Simulation summary

Task: estimate the r2SCAN+rVV10 with HSE06 band edges result for an aluminum vacancy in Ga2AlSb3 in I-4m2, no. 119 (defect formation energy minimized over growth conditions).
Answer: E_form at the VBM (q = -2) 2.75 eV and E_form at the VBM (q = -3) 3.44 eV

Q: What does hybrid DFT (HSE06) give for vacancy-assisted diffusion of substitutional arsenic on phosphorus sites in zinc-blende indium phosphide (+1 charge state)?
A: The Em (3D) is 2.49 eV and the energy of the highest saddle point for an impurity jump is 2.21 eV.